DFT results

| compound | space group | system | functional | result |
|---|---|---|---|---|
| Co2Cu3 | R-3m | - | PET-OMat-S (machine-learned potential) | elastic stiffness coefficient c44 51.97 GPa; isotropic Poisson ratio (VRH) 0.323; aggregate compressional wave velocity V_P 5.250 km/s; polycrystalline shear wave velocity 2.684 km/s; θ_D from the mean sound velocity 397.7 K |
| V2TaIr9 | P4/mmm, No. 123 | - | SevenNet-0 (machine-learned potential) | elastic stiffness coefficient c44 88.45 GPa; isotropic Poisson ratio (VRH) 0.385; aggregate compressional wave velocity V_P 4.586 km/s; polycrystalline shear wave velocity 1.981 km/s; θ_D from the mean sound velocity 273.0 K |
| V4C2SnPb | P-6m2, No. 187 | - | DFT-PBEsol | elastic stiffness coefficient c44 78.45 GPa; isotropic Poisson ratio (VRH) 0.276; aggregate compressional wave velocity V_P 5.479 km/s; polycrystalline shear wave velocity 3.048 km/s; θ_D from the mean sound velocity 423.7 K |
| Cs2PdH6 | Fm-3m, No. 225 | - | SOGGA | elastic stiffness coefficient c44 5.63 GPa; isotropic Poisson ratio (VRH) 0.320; aggregate compressional wave velocity V_P 2.400 km/s; polycrystalline shear wave velocity 1.236 km/s; θ_D from the mean sound velocity 154.0 K |
| Hf3CrAl2C2 | P3m1 | - | SevenNet-0 (machine-learned potential) | elastic stiffness coefficient c44 68.79 GPa; isotropic Poisson ratio (VRH) 0.309; aggregate compressional wave velocity V_P 4.811 km/s; polycrystalline shear wave velocity 2.527 km/s; θ_D from the mean sound velocity 339.6 K |
| AuZn2Ag | P4/mmm, No. 123 | - | PET-MAD-S 1.6 (machine-learned potential) | elastic stiffness coefficient c44 54.11 GPa; isotropic Poisson ratio (VRH) 0.395 |
| ordered TiIn0.5Ga0.5 | P4/mmm, No. 123 | - | PET-OMAD-S (machine-learned potential) | elastic stiffness coefficient c44 84.12 GPa; isotropic Poisson ratio (VRH) 0.293; aggregate compressional wave velocity V_P 5.068 km/s; polycrystalline shear wave velocity 2.743 km/s; θ_D from the mean sound velocity 356.0 K |
| ScAuTe2 | R-3m | on the lattice of ScInTe2 | DFT (r2SCAN) | elastic stiffness coefficient c44 -182.3 GPa |
| Hf3Ta2WN6 | P3m1 | - | SevenNet-l3i5 (machine-learned potential) | elastic stiffness coefficient c44 114.0 GPa; isotropic Poisson ratio (VRH) 0.332; aggregate compressional wave velocity V_P 5.571 km/s; polycrystalline shear wave velocity 2.797 km/s; θ_D from the mean sound velocity 418.1 K |
| Ba2CoNi3P8 | P-4m2, No. 115 | - | SevenNet-l3i5 (machine-learned potential) | elastic stiffness coefficient c44 38.17 GPa; isotropic Poisson ratio (VRH) 0.340; aggregate compressional wave velocity V_P 5.204 km/s; polycrystalline shear wave velocity 2.562 km/s; θ_D from the mean sound velocity 328.5 K |
| PuZn2 | Fd-3m | - | DFT (LDA) | elastic stiffness coefficient c44 22.62 GPa; max. atomic spin moment m_s 4.864 Bohr magnetons; isotropic Poisson ratio (VRH) 0.337; aggregate compressional wave velocity V_P 3.337 km/s; polycrystalline shear wave velocity 1.654 km/s; θ_D from the mean sound velocity 215.0 K |
| Cs3Rb2AuSbP | R3m, No. 160 | - | PET-OMAD-S (machine-learned potential) | elastic stiffness coefficient c44 5.71 GPa; isotropic Poisson ratio (VRH) 0.294; aggregate compressional wave velocity V_P 2.332 km/s; polycrystalline shear wave velocity 1.259 km/s; θ_D from the mean sound velocity 124.7 K |
| LiLuNiGe | F-43m | - | DFT-PBEsol | elastic stiffness coefficient c44 69.65 GPa; isotropic Poisson ratio (VRH) 0.255; aggregate compressional wave velocity V_P 4.540 km/s; polycrystalline shear wave velocity 2.605 km/s; θ_D from the mean sound velocity 354.4 K |
| CdGeS2 | P4/mmm, No. 123 | with the lattice vectors of MgGeS2 | PET-OMat-S (machine-learned potential) | elastic stiffness coefficient c44 25.30 GPa; isotropic Poisson ratio (VRH) 0.310; aggregate compressional wave velocity V_P 5.156 km/s; polycrystalline shear wave velocity 2.706 km/s; θ_D from the mean sound velocity 337.4 K |
| CsNiIrCl6 | P312, No. 149 | - | SevenNet-l3i5+D3(BJ) (machine-learned potential) | elastic stiffness coefficient c44 6.61 GPa; isotropic Poisson ratio (VRH) 0.334; aggregate compressional wave velocity V_P 3.028 km/s; polycrystalline shear wave velocity 1.510 km/s; θ_D from the mean sound velocity 166.2 K |
| HfScZn4 | P6_3mc, No. 186 | - | PET-OMAD-S (machine-learned potential) | elastic stiffness coefficient c44 49.15 GPa; isotropic Poisson ratio (VRH) 0.274; aggregate compressional wave velocity V_P 4.454 km/s; polycrystalline shear wave velocity 2.486 km/s; θ_D from the mean sound velocity 327.4 K |